Simulation summary

crystal & symmetry & theory & remark & E$_f$ [eV per atom] \\
\hline
ScTaNb intermetallic & P3m1, No. 156 & hybrid DFT (HSE06) & doubtful: it includes the strain energy of another functional's geometry & 0.17 \\